First-principles data

With EAM (force field), we obtain for Fe2CoPt (space group Amm2, No. 38) (+1.5% uniaxial strain along [001]) a ΔE vs. the undeformed cell of 0.341 meV atom⁻¹ and a tension-positive uniaxial stress of 0.656 GPa.

With LDA, we obtain for an ultrathin sheet of germanium(II) selenide (+1.5% uniaxial strain along a shortest lattice vector) a ΔE vs. the undeformed cell of 1.205 meV atom⁻¹ and a uniaxial stress (tension positive) of 0.647 N/m.

With PBE, we obtain for Zn6STe5 (space group Cm, No. 8) (+1% biaxial strain in the (010) plane) a ΔE vs. the undeformed cell of 1.212 meV atom⁻¹ and a ⟨σ∥⟩ (tension positive) of 0.885 GPa.

Calculations on SrAl4 (space group I4/mmm, No. 139) (+1.5% uniaxial strain along [001]) with PBE yield a ΔE vs. the undeformed cell of 1.518 meV atom⁻¹ and a tension-positive uniaxial stress of 1.477 GPa.

Calculations on Hf3Te4 (space group R-3m, No. 166) (+1.5% biaxial strain in the (0001) plane, other dimensions held) with PBE+D3(BJ) (remark: doubtful) yield a ΔE vs. the undeformed cell of 3.767 meV atom⁻¹.

Calculations on KBe2BO3F2 (space group R-3c, No. 167) (+1.2% uniaxial strain along [0001]) with PBEsol yield a ΔE vs. the undeformed cell of 0.019 meV atom⁻¹ and a tension-positive uniaxial stress of 0.327 GPa.

With PET-MAD-S 1.6 (machine-learned potential), we obtain for GeCSi6 (space group Cm) (-3.6% biaxial strain in the (100) plane) a ΔE vs. the undeformed cell of 31.08 meV atom⁻¹ and a ⟨σ∥⟩ (tension positive) of -7.797 GPa.

With GFN1-xTB (tight binding), we obtain for ordered Ge0.3Si0.7 (space group Imm2, No. 44) (+1.6% biaxial strain in the (001) plane) a ΔE vs. the undeformed cell of 4.257 meV atom⁻¹ and a ⟨σ∥⟩ (tension positive) of 1.847 GPa.

Calculations on Mn2PBr (space group Cm, No. 8) (+2% uniaxial strain along [100], other dimensions held) with PET-OMat-S (machine-learned potential) (remark: doubtful: it relaxed to a cell whose proportions differ from the given one's by over 8%) yield a ΔE vs. the undeformed cell of 1.176 meV atom⁻¹ and a tension-positive uniaxial stress of 1.004 GPa.

Calculations on Li2PdO2 (space group Immm, No. 71) (-0.75% uniaxial strain along [010]) with r2SCAN+rVV10 yield a ΔE vs. the undeformed cell of 0.342 meV atom⁻¹ and a tension-positive uniaxial stress of -1.033 GPa.

With PBEsol, we obtain for Co2GeSi (space group P21) (+2.25% shear strain between [010] and [001]) a ΔE vs. the undeformed cell of 1.963 meV atom⁻¹ and a shear stress component of 2.506 GPa.

Calculations on hexagonal diamond elemental silicon (-1.2% uniaxial strain along [1-100]) with PBE yield a ΔE vs. the undeformed cell of 1.542 meV atom⁻¹ and a tension-positive uniaxial stress of -1.991 GPa.